{"compound": "HgGe2S2(11-20) slab", "space_group": "R-3m, No. 166", "system": "5.4 Å thick film", "method": "SCAN+rVV10", "remark": "doubtful: it includes the strain energy of another functional's geometry", "surface energy [J/m²]": 0.37}
{"compound": "CsKMg2Sb2", "space_group": "P4mm, No. 99", "system": "neutral Sb-site vacancy (site 2 of 2), 24-atom cell, μ_i = μ_i(pure element)", "method": "HSE06", "remark": "doubtful: it includes the strain energy of another functional's geometry", "formation energy [eV]": 3.52}
{"compound": "Sr4Se3Te", "space_group": "I4/mmm", "method": "r²SCAN", "bulk modulus [GPa]": 42}
{"compound": "Mn5FeNi4", "space_group": "P4/m", "system": "neutral Fe-on-Mn antisite (8-fold site), 30-atom cell", "method": "r²SCAN", "net spin moment of the cell [μB]": 73.41, "largest spin moment on one atom [μB]": 3.789}
{"compound": "Ga7N2P3As2", "space_group": "P1, No. 1", "system": "C dopant on a N site (site 2 of 2), 1 in every 4 substituted", "method": "PBEsol", "remark": "doubtful", "substitution energy [eV]": 1.74}
{"compound": "Sc4AlN5", "space_group": "I4/m, No. 87", "system": "neutral Sc-site vacancy, cell size N_atoms = 30", "method": "AM05", "remark": "doubtful: the moment doesn't fit the electron count, so bands are partly filled on this k-mesh", "net spin moment of the cell [μB]": 0.772, "largest spin moment on one atom [μB]": 0.156}
{"compound": "Ba2BiTaO6", "space_group": "R-3", "system": "Sr substituting for Ba, 1 in 8", "method": "PBEsol", "substitution energy [eV]": 0.15}
{"compound": "rock-salt HfC", "system": "Pt dopant on a Hf site, 1 in every 16 substituted", "method": "PBEsol", "substitution energy [eV]": 5.07}